DFT results

When interstitial H in amorphous InGaZnO4 of low density (5.24 g/cm³) (charge -1, as a hydroxyl whose O is bonded to Zn at 2.03 Å, Zn at 2.12 Å, In at 2.37 Å, with the next O 2.5 Å from H) is calculated with r2SCAN meta-GGA (remark: a learned potential made the glass; this method's wavenumbers just missed their lab check), the harmonic O–H stretch wavenumber is 3718 1/cm, the d(O–H) is 0.968 Å and the Q_B(H) is 0.57 e.

When hydrogen interstitial (H_i) in a-In-Ga-Zn-O with In:Ga:Zn = 1:1:4 (q = -1, hydroxyl site: O coordinated by Zn (1.98 Å), Zn (2.01 Å), Zn (2.15 Å), next O 1.6 Å away from H) is calculated with r2SCAN meta-GGA (remark: a learned potential made the glass; this method's wavenumbers just missed their lab check), the harmonic O–H stretch wavenumber is 2977 1/cm, the d(O–H) is 1.002 Å and the Q_B(H) is 0.63 e.

When hydrogen interstitial (H_i) in a-In-Ga-Zn-O with In:Ga:Zn = 3:1:1 (charge state +1, H forms a hydroxyl on an O with two In neighbours (2.12, 2.18 Å), nearest other O 1.63 Å from H) is calculated with r2SCAN meta-GGA (remark: a learned potential made the glass; this method's wavenumbers just missed their lab check), the harmonic O–H stretch wavenumber is 3111 1/cm, the d(O–H) is 0.992 Å and the Q_B(H) is 0.62 e.